(-111) HfF4 surface, reaction Hf* + 4 F* + HNMe2(g) → Hf vacancy + HfF3(NMe2)(g) + HF(g) at a top Hf atom (originally bonded to 6 F), periodic surface cell, 1.78 nm² in area by RPBE//r²SCAN+rVV10 (remark: r2SCAN+rVV10 missed its lab check on which materials etch) → overall energy of reaction per atom etched 2.33 eV
six-coordinate site of α-AlF3(01-12), reaction Al* + 3 F* + N2H4(g) → Al vacancy + AlF3(N2H4)(g) at a top Al atom (originally bonded to 6 F), periodic surface cell, 1.92 nm² in area by RPBE//r²SCAN+rVV10 (remark: not checked against measurements) → overall energy of reaction per atom etched 1.86 eV
α-PdCl2(110) surface, reaction Pd* + 2 Cl* + 2 H(Me2amd)(g) → Pd vacancy + Pd(Me2amd)2(g) + 2 HCl(g) (Me2amd = N,N'-dimethylacetamidinate) at a top Pd atom (originally bonded to 4 Cl), periodic surface cell, 1.55 nm² in area by HSE06-D3(BJ)//r²SCAN+rVV10 (remark: r2SCAN+rVV10 missed its lab check on which materials etch) → overall energy of reaction per atom etched 4.81 eV
bulk Ga2O3 [C2/m], etch reaction 1/2 Ga2O3(s) + 3 HCl(g) + NMe3(g) → GaCl3(NMe3)(g) + 1.5 H2O(g) by HSE06-D3(BJ)//r²SCAN+rVV10 (remark: only r2SCAN+rVV10 has a lab check's verdict) → overall energy of reaction per atom etched -1.78 eV
bulk SnO2 [P42/mnm], etch reaction SnO2(s) + 4 iPrOH(g) → Sn(OiPr)4(g) + 2 H2O(g) by RPBE//r²SCAN+rVV10 (remark: only r2SCAN+rVV10 has a lab check's verdict) → overall energy of reaction per atom etched 1.17 eV
MgF2(110), reaction Mg* + 2 F* + H(Me2amd)(g) → Mg vacancy + MgF(Me2amd)(g) + HF(g) (Me2amd = N,N'-dimethylacetamidinate) at a top Mg atom (originally bonded to 5 F), 1.58 nm² cell by HSE06-D3(BJ)//r²SCAN+rVV10 (remark: r2SCAN+rVV10 missed its lab check on which materials etch) → overall energy of reaction per atom etched 5.82 eV
bulk LaCl3 [P63/m], etch reaction LaCl3(s) + 3 C2H6(g) → La(C2H5)3(g) + 3 HCl(g) by r²SCAN+rVV10 → overall energy of reaction per atom etched 11.68 eV
fluorinated monoclinic HfO2(-111) surface at a F coverage of 18.3 nm⁻², reaction Hf* + 4 F* + 2 PEt3(g) → Hf vacancy + HfF4(PEt3)2(g) at a top Hf atom (originally bonded to 6 F; already out on the surface, 6.3 Å from its lattice site), 1.31 nm² cell of a rebuilt version of the surface by rev-vdW-DF2//r²SCAN+rVV10 (remark: not checked against measurements; the surface has many rebuilt forms, and lower ones may exist; the surface is metastable, as it has a lower form) → overall energy of reaction per atom etched 0.36 eV
chlorinated monoclinic HfO2(-111), with 9.2 Cl per nm², reaction Hf* + 4 Cl* + PF3(g) → Hf vacancy + HfCl4(PF3)(g) at a top Hf atom (originally bonded to 4 O and 3 Cl), 1.31 nm² cell by HSE06-D3(BJ)//r²SCAN+rVV10 (remark: not checked against measurements; includes the strain of a crowded layer; may include a rearrangement of the surface) → overall energy of reaction per atom etched 1.58 eV
(-111) HfF4 surface, reaction Hf* + 4 F* + 3 Al(CH3)3(g) → Hf vacancy + HfF(CH3)3(g) + 3 AlF(CH3)2(g) at a top Hf atom (originally bonded to 6 F), periodic surface cell, 1.78 nm² in area by ωB97M-V//r²SCAN+rVV10 (remark: r2SCAN+rVV10 missed its lab check on which materials etch) → overall energy of reaction per atom etched 3.63 eV
elemental Ni in bulk form [Fm-3m], etch reaction Ni(s) + CO(g) → Ni(CO)(g) by rev-vdW-DF2//r²SCAN+rVV10 (remark: not checked against measurements) → overall energy of reaction per atom etched 2.24 eV
La2O3 bulk phase [P-3m1], etch reaction 1/2 La2O3(s) + 3 HCl(g) + 2 CO(g) → LaCl3(CO)2(g) + 1.5 H2O(g) by r²SCAN+rVV10 (remark: the last uptake includes an O atom's return to its site) → overall energy of reaction per atom etched -0.42 eV